Computed values

* bare Mo(110) versus amorphous Al2O3 with 7.2 F per nm², initial uptake of MoF6 with no inhibitor, partial pressure of the precursor: 10 Pa: transition-state theory on rev-vdW-DF2//r²SCAN+rVV10 (no better than guessing on published processes) (remark: this method missed its lab check on sticking probabilities; first steps on ideal surfaces, not a film's selectivity; one patch of a glass that a learned potential made; the limits are for a further step that takes 1 s or no time; the slab has a lower form; this approach missed its lab check on selectivity; uptake on Mo(110) may be too high; uptake on fluorinated Al2O3 is rough) lower limit of log10 of the uptake rate on Mo(110) over that on fluorinated Al2O3 (250 °C) 0.0, lower limit of log10 of the uptake rate on Mo(110) over that on fluorinated Al2O3 (400 °C) 0.0, lower limit of log10 of the uptake rate on Mo(110) over that on fluorinated Al2O3 (550 °C) 0.0, upper limit of log10 of the uptake rate on Mo(110) over that on fluorinated Al2O3 (250 °C) 1.1, upper limit of log10 of the uptake rate on Mo(110) over that on fluorinated Al2O3 (400 °C) 4.5, upper limit of log10 of the uptake rate on Mo(110) over that on fluorinated Al2O3 (550 °C) 6.6